compound  space group  functional  incompressibility [GPa]
Cd3ZnBe2S6  I-42d  r²SCAN+rVV10  76
Hf$_{10}$C$_6$As$_5$  P-6m2  r2SCAN meta-GGA  180
Mg$_9$In$_2$O$_{12}$  P-3m1  r2SCAN meta-GGA  158
ScHf$_3$N  Pmn2$_1$  r2SCAN meta-GGA  120
hexagonal InGaO3  P63/mmc  DFT (PBEsol)  186
NaCa2Ir2O7  Cmc21  r²SCAN+rVV10  152
La7PdTa7MoO32  P1  r2SCAN meta-GGA  135
Ni2GaAl  P4/mmm  r2SCAN meta-GGA  178
Na$_5$WSbSe$_8$  C2  r²SCAN+rVV10  18
Nb$_2$CrB$_2$  P4/mbm  r2SCAN meta-GGA  268
Ti$_4$Au$_4$C$_3$  R-3m  r2SCAN meta-GGA  180
TiVO$_4$  P2$_1$/m  r²SCAN+rVV10  185
Ga$_8$C$_3$N$_4$  R-3m  r2SCAN meta-GGA  161
Fe13Ir3  P4/mmm  r2SCAN meta-GGA  206
VBO$_4$  I-4  r²SCAN+rVV10  22
Al$_5$As$_3$S$_3$  P2$_1$  r²SCAN+rVV10  53
Sc$_4$Hf$_3$TaN$_8$  R-3m  r2SCAN meta-GGA  252
Mg$_3$Cd$_2$Be$_5$Te$_{10}$  P1  r²SCAN+rVV10  49
Li6CdZn5V5SbO24  P1  DFT (PBEsol)  61
NaLaSe$_2$  R-3m  r²SCAN+rVV10  38
AgMgGe$_{22}$O$_{46}$  P-1  r2SCAN meta-GGA  217
LaPr$_2$AlN$_4$  Ima2  r²SCAN+rVV10  112
Sn$_3$Ta$_5$O$_{15}$  Pc  r2SCAN meta-GGA  141
Cu$_9$Nb$_8$O$_{24}$  C2/m  r2SCAN meta-GGA  79